crystal & space group & case & method & remark & result \\
\hline
Ga3AlP4 & P-43m & Si on Ga's site, in the growth that favours it most & r2SCAN with HSE06 band edges & - & charge-state +1 formation energy (EF at the VB maximum) -0.98 eV; charge-state 0 formation energy (EF at the VB maximum) 1.27 eV; charge-state -1 formation energy (EF at the VB maximum) 3.93 eV \\
titanium tin oxide TiSnO₄ & I4₁md & tin-on-titanium antisite defect (Sn_Ti), in the growth that favours it most & r2SCAN with HSE06 band edges & Its formation energy is below zero at every Fermi level, so either the crystal takes up this defect in bulk, or a competing phase that would limit it isn't listed & midgap formation energy -0.20 eV \\
MoPt intermetallic & Pmma & (101) facet, terminated by Mo over Pt & r²SCAN & - & surface relaxation Δz of the outer Mo atoms (relative to the slab center, outward positive) -0.22 Å \\
FNdS & P4/nmm & sulfur monovacancy (V_S) & r2SCAN with HSE06 band edges & further charges may be stable; 4f levels left out & charge-state transition level (2+/+) referenced to the VBM 1.97 eV; charge-state transition level (2+/+) under the CBM 0.18 eV \\
magnesium cadmium sulfide MgCd₂S₃ & Imm2 & magnesium monovacancy (V_Mg), in the growth that favours it most & r2SCAN with HSE06 band edges & further charges may be stable & charge-state +4 formation energy (EF at the VB maximum) 0.58 eV; charge-state +3 formation energy (EF at the VB maximum) 0.78 eV; charge-state +2 formation energy (EF at the VB maximum) 0.79 eV; charge-state 0 formation energy (EF at the VB maximum) 2.75 eV; charge-state -1 formation energy (EF at the VB maximum) 3.57 eV; charge-state -2 formation energy (EF at the VB maximum) 5.17 eV \\
Sr2NdTaO6 & P21/c & La on Sr's site & r2SCAN with HSE06 band edges & further charges may be stable & full width at half maximum of the emission band at room temperature for hole capture at charge 0 0.61 eV \\
orthorhombic F₃Y & - & migration of the hydrogen interstitial, -1 charge state & RPA+ on r2SCAN's orbitals & this method missed its lab check & barrier to long-range migration in 3D 0.43 eV \\
Ag2CdGeS4 & Pna21 & (110) surface, ending in S over Ag3GeS, from the bulk band edges & r²SCAN & - & EA 4.85 eV \\
barium bismuth fluoride BaBi₂F₈ & C2/m & (001) facet, terminated by half a plane of BaF₂ over F, from the bulk band edges & HSE & - & EA 1.65 eV \\
potassium aluminum phosphide K₃AlP₂ & P1̄ & phosphorus monovacancy (V_P), site 2i at 0.41 0.41 0.96, in the growth that favours it most & r2SCAN+rVV10 with HSE06 band edges & further charges may be stable & charge-state +3 formation energy (EF at the VB maximum) -0.77 eV; charge-state +2 formation energy (EF at the VB maximum) -0.58 eV; charge-state +1 formation energy (EF at the VB maximum) 0.13 eV; charge-state 0 formation energy (EF at the VB maximum) 1.49 eV \\
LaPS & Pnma & (100) surface, ending in P over LaS, from the bulk band edges & r²SCAN & - & EA 3.50 eV \\
silver magnesium gallium selenide AgMgGaSe₃ & Cm & gallium-on-magnesium antisite defect (Ga_Mg) & DD-RSH-CAM & - & charge-state transition level (+/0) referenced to the VBM 1.83 eV; charge-state transition level (+/0) under the CBM 0.03 eV \\